Calculated properties

1. antifluorite Mg₂Ge (Fm3̄m, cubic), neutral V_Mg, 24-atom supercell, Ge-rich conditions: WC (remark: doubtful) defect formation energy 1.34 eV
2. NiAl (R3̄m, rhombohedral), neutral V_Al, +1.6% equibiaxial strain in (0001) ∥ cubic {111}, supercell size: 32 atoms, μ at the Al-rich limit: rev-vdW-DF2 (remark: doubtful: it includes the strain energy of another functional's geometry) defect formation energy 2.07 eV
3. Ge₃C (P3m1, trigonal), neutral C_Ge (next to 3 C), 36-atom supercell, C-rich conditions: PBE defect formation energy 4.71 eV
4. BaPd2As2 (P2/m), neutral Ba vacancy, 30-atom cell, from the pure elements: rSCAN (remark: doubtful: it includes the strain energy of another functional's geometry) defect formation energy 3.94 eV
5. CdAs₂ (I4₁22, tetragonal), neutral V_Cd, 24-atom supercell, Cd-rich conditions: PET-OMat-S+D3(BJ) (machine-learned potential) defect formation energy 1.25 eV
6. WMoS₂Te₂ (P6̄m2, hexagonal), neutral V_S, 24 atoms per supercell, pure elements as reference: PBE+D3(BJ) defect formation energy 4.03 eV
7. cubic BaSnO₃ (Pm3̄m, cubic), neutral V_Sn, 35 atoms per supercell, pure elements as reference: PBEsol defect formation energy 10.64 eV
8. LuBa₂Cu₃O₆ (P4/mmm, tetragonal), neutral V_Cu (4-fold site), 48 atoms per supercell, pure elements as reference: SevenNet-l3i5 (machine-learned potential) defect formation energy 0.64 eV
9. SnGe₂SSe₂ (P3m1, trigonal), neutral Se_S, 24 atoms per supercell, pure elements as reference: PBEsol defect formation energy 0.08 eV
10. Hf3ZrNb4N8 (P-6m2), neutral Zr-on-Hf antisite, 32-atom cell, from the pure elements: r2SCAN defect formation energy -0.11 eV
11. L12 Ni₃Fe (Pm3̄m, cubic), neutral V_Ni, 32-atom supercell, Fe-rich conditions: LDA defect formation energy 1.85 eV
12. HfZr₃CN₃ (R3m, rhombohedral), neutral V_Hf, 32 atoms per supercell, pure elements as reference: MACE-MPA-0 (machine-learned potential) defect formation energy 3.50 eV
13. Ba₂Mg (I4/mcm, tetragonal), neutral V_Ba, 24-atom supercell, Ba-rich conditions: PET-MAD-S 1.6 (machine-learned potential) defect formation energy 1.10 eV
14. TaGe2 (P3212), neutral H interstitial, 27-atom cell, Ge-rich: PBE (remark: doubtful: it includes the strain energy of another functional's geometry) defect formation energy 1.05 eV
15. beta-Ge₃N₄, neutral Hᵢ, 28-atom supercell, Ge-rich conditions: PBE+D3 (remark: doubtful: it includes the strain energy of another functional's geometry) defect formation energy 1.64 eV
16. Sn₄As₃ (R3̄m, rhombohedral), neutral Snᵢ, 28-atom supercell, Sn-rich conditions: PBEsol (remark: doubtful) defect formation energy 1.74 eV
17. Cd₃SeTe₂ (I4̄m2, tetragonal), neutral V_Se, 30 atoms per supercell, pure elements as reference: MACE-MPA-0 (machine-learned potential) defect formation energy 2.66 eV
18. AgGaSn2O6 (R3), neutral Ga-on-Ag antisite, 40-atom cell, from the pure elements: r2SCAN (remark: doubtful: it includes the strain energy of another functional's geometry) defect formation energy -0.76 eV
19. Al₄P₃As (Cm, monoclinic), neutral As_Al (site 1 of 4), 48 atoms per supercell, pure elements as reference: WC (remark: doubtful: it includes the strain energy of another functional's geometry) defect formation energy 2.56 eV
20. antiperovskite Sc₃SnC, neutral Scᵢ, 35 atoms per supercell, pure elements as reference: PBEsol defect formation energy 4.56 eV
21. stishovite (SiO₂) (P4₂/mnm, tetragonal), neutral V_O, 24-atom supercell, Si-rich conditions: r2SCAN defect formation energy 2.60 eV
22. TaNbC (C2/m, monoclinic), neutral V_C, in-plane strain: +1.5% biaxial, plane: (112̄0), cell size: 24 atoms, μi = μi(pure element): optB88-vdW (remark: doubtful: it includes the strain energy of another functional's geometry) defect formation energy 3.24 eV
23. rutile TiO₂ (P4₂/mnm, tetragonal), neutral V_O, 48-atom supercell, O-rich conditions: PBE defect formation energy 4.35 eV
24. InGa₂AlO₆ (Cm, monoclinic), neutral V_O (next to 2 Al, 1 Ga and 1 In), 30 atoms per supercell, pure elements as reference: MACE-MPA-0 (machine-learned potential) defect formation energy 4.81 eV
25. ZrTiH2 (P-4m2), neutral Zr vacancy, 32-atom cell, from the pure elements: PBE defect formation energy 2.76 eV
26. Pb₂SSe (P4/nmm, tetragonal), neutral Cuᵢ, 32 atoms per supercell, pure elements as reference: PET-OMAD-S (machine-learned potential) (remark: doubtful: it includes the strain energy of another functional's geometry) defect formation energy 0.74 eV
27. GeSiO₄ (Cmmm, orthorhombic), neutral V_O (next to 2 Ge and 1 Si), biaxially strained by -1.5% in the (001) plane (tetragonal {001}), cell of 24 atoms, relative to the elemental phases: MACE-MPA-0 (machine-learned potential) defect formation energy 5.47 eV
28. Li₂SiO₃ (Cmc2₁, orthorhombic), neutral V_Li, 48 atoms per supercell, pure elements as reference: SevenNet-0 (machine-learned potential) defect formation energy 4.68 eV
29. Ca₂Al₃As₃ (P4mm, tetragonal), neutral V_Ca (next to 8 Al and 4 As), 32 atoms per supercell, pure elements as reference: PBEsol defect formation energy 1.54 eV
30. SiGe₅N₈ (Pm, monoclinic), neutral V_Ge (site 3 of 5), 28 atoms per supercell, pure elements as reference: PBEsol (remark: doubtful: the cell isn't fully relaxed) defect formation energy 9.42 eV
31. Mn2NiO3 (P-3m1), neutral Mn vacancy, 48-atom cell, from the pure elements: r2SCAN+rVV10 (remark: doubtful: it includes the strain energy of another functional's geometry) defect formation energy 2.42 eV
32. Ga4AlAs5 (R3m), neutral As vacancy (site 4 of 5), 40-atom cell, from the pure elements: PBEsol defect formation energy 3.52 eV